Formula	System	Functional	Remark	Initial-state contribution to the O 1s binding energy shift from the average over O atoms in the defect-free film [eV]	Initial-state contribution to the O 1s binding energy shift, referenced to the same atom with no defect present [eV]
amorphous InGaZnO4	O atom (bonded to 1 In and 2 Ga; 3.22 Å from the defect) at interstitial H (charge +1; as a hydroxyl; nearest metals In at 2.5 Å, In at 2.7 Å, Ga at 2.7 Å, Ga at 2.9 Å and In at 3.1 Å)	DFT-r2SCAN	not checked against measurements; a learned potential made the glass; without the cell's charged background, about 0.2 eV higher per unit of positive charge; with the core hole its sign may differ	0.33	0.03